Calculated properties

Formula & System & Method & Remark & Result \\
\hline
clean GaAs (110) facet & reaction SiH4(g) → SiH3* + H* (dissociative adsorption; SiH3 goes to the As atom and H to the Ga atom) at two bonded surface atoms (bare Ga and bare As), 1.35 nm² cell & transition-state theory on r²SCAN+rVV10 & this method missed its lab check on barriers; a lower path may exist & log10(rate/s⁻¹) per free site from the gas at 1 Torr, 400 °C -3.3; log10(rate/s⁻¹) per free site from the gas at 1 Torr, 550 °C -2.0; log10(rate/s⁻¹) per free site from the gas at 1 Torr, 700 °C -1.2; log10 of the rate coefficient in s⁻¹ for crossing the barrier out of the adsorbed state at 400 °C 3.5; log10 of the rate coefficient in s⁻¹ for crossing the barrier out of the adsorbed state at 550 °C 5.1; log10 of the rate coefficient in s⁻¹ for crossing the barrier out of the adsorbed state at 700 °C 6.2 \\
polar orthorhombic (Pca21) HfO$_2$ with Sc on 12.5% of the cation sites and compensating vacancies on 3.12% of the O sites & (111) film at +2% biaxial strain, one quasi-random Hf28Sc4O62 cell, single domain, axis 1 the long one and 3 along the polarization as counted from fluorite & r2SCAN & not checked against measurements & elastic constant C$_{44}$ 69 GPa; elastic constant C$_{55}$ 61 GPa; elastic constant C$_{66}$ 101 GPa \\